Simulation summary

Within PBE, tetragonal BaTiO₃ [#99] (uniaxial [001] strain of +0.5%) is found to have an avg. transverse strain ε_T of -0.105 %.

ilmenite CdSnO₃ (uniaxial [0001] strain of +3%) was studied in LDA, where its avg. transverse strain ε_T equals -0.736 %.

Si₃Ge₂Sn [#156] (uniaxial [1-100] strain of -2%) was studied in PBE, where its avg. transverse strain ε_T equals 0.465 %.

Within PBE, Ni3Hg2Ga [P4/mmm] (-0.75% uniaxial strain along [110]) is found to have an avg. transverse strain ε_T of 0.294 %.

IrCoAl₂ [#123] (uniaxial [001] strain of +3.6%) was studied in PBEsol, where its avg. transverse strain ε_T equals -1.094 %.

Pd₅NiTe₆ [#164] (uniaxial [0001] strain of -2.25%) was studied in PBE, where its avg. transverse strain ε_T equals 0.731 %.

Within PBE, Au₅Bi [#155] (uniaxial [1-100] strain of +0.8%) is found to have an avg. transverse strain ε_T of -0.421 %.

Lu8Te [P-62m] (-3% uniaxial strain along [11-20]) was studied in r2SCAN, where its avg. transverse strain ε_T equals 0.701 %.

Within PBE, ordered Ba₀.₅Sr₀.₅RuO₃ [#123] (uniaxial [110] strain of -2%) is found to have an avg. transverse strain ε_T of 0.568 %.

LiNO₃ [#167] (uniaxial [11-20] strain of +2.25%) was studied in PBEsol, where its avg. transverse strain ε_T equals -0.474 %.

ordered GaP₀.₅As₀.₅ [#156] (uniaxial [0001] strain of -0.8%) was studied in LDA, where its avg. transverse strain ε_T equals 0.135 %.

WMo₅ [#123] (uniaxial [001] strain of -2.4%) was studied in PBEsol, where its avg. transverse strain ε_T equals 0.634 %.

MnFePtNi₉ [#38] (uniaxial [100] strain of +1.5%) was studied in PBEsol (remark: doubtful), where its avg. transverse strain ε_T equals -0.555 %.

ordered Sn₀.₃Si₀.₇ [#119] (uniaxial [001] strain of +0.75%) was studied in r2SCAN, where its avg. transverse strain ε_T equals -0.211 %.

Within PBEsol, HgZnSe2 [P3m1] (+2% uniaxial strain along [0001]) is found to have an avg. transverse strain ε_T of -0.634 %.

tetragonal WO3 [P4/ncc] (-3% uniaxial strain along [110]) was studied in PBEsol, where its avg. transverse strain ε_T equals -0.443 %.

ordered LiCd₀.₅Zn₀.₅P [#160] (uniaxial [1-100] strain of -1.5%) was studied in PBE, where its avg. transverse strain ε_T equals 0.312 %.

Within PBE, LuCoGa₅ [#123] (uniaxial [001] strain of -1%) is found to have an avg. transverse strain ε_T of 0.277 %.

tetragonal perovskite PbTiO₃ (uniaxial [001] strain of -0.75%) was studied in PBE, where its avg. transverse strain ε_T equals 0.140 %.

GaBP₂ [#160] (uniaxial [0001] strain of -1%) was studied in PBEsol, where its avg. transverse strain ε_T equals 0.193 %.

alpha-Si₃N₄ (uniaxial [0001] strain of +0.8%) was studied in PBEsol, where its avg. transverse strain ε_T equals -0.185 %.

Within PBEsol, 27R-SiC [R3m] (-0.8% uniaxial strain along [11-20]) is found to have an avg. transverse strain ε_T of 0.121 %.

Within PBE, rutile SnO₂ [#136] (uniaxial [001] strain of +1.5%) is found to have an avg. transverse strain ε_T of -0.541 %.

Within PBEsol, Ba3SrNb2O9 [P63/mmc] (+0.75% uniaxial strain along [1-100]) is found to have an avg. transverse strain ε_T of -0.217 %.